DFT results

crystal, symmetry, case, functional, remark, vacuum work function [eV]
RhIn2, -, "(10-10) film, about 13 Å thick, with Mg for the outermost In", v2-sregTM, -, 3.7
hexagonal LaPdSi (11-20), No. 194, 6.3 Å film, hybrid DFT (HSE06), -, 3.5
trigonal AuNiSbSn (11-20), No. 156, 8.2 Å film, DFT (LDA), -, 4.8
tetragonal AgAl3Fe2 (101), No. 123, 10.9 Å film, DFT-PBEsol, -, 4.2
Au2CaIn2, -, "(100)-cut slab, about 9 Å thick (on the ordered crystal's own axes)", DFT-PBEsol, -, 4.0
WPt8, I4/mmm, "(001) surface, 7.8 Å film", DFT-PBEsol, -, 5.6
AuPd2InSn2, P-3m1, "(10-10) surface, 7.9 Å film", DFT (r2SCAN), doubtful, 4.4
Pd3Sb2, Ibam, "(010) surface, 21.7 Å film", HSEsol, -, 4.6
trigonal Au2NiSc3 (10-10), No. 164, 4.0 Å film, DFT (r2SCAN), -, 3.1
NbPt3, -, "(100) film, about 9 Å thick, with Pd for the outermost Pt", HSE03, -, 4.7
monoclinic N3Y2Zr2 (001), No. 12, 5.5 Å film, DFT-PBEsol, -, 3.5
Ti3Mo2, R-3m, "(0001) surface, 13.7 Å film", DFT (r2SCAN), -, 3.7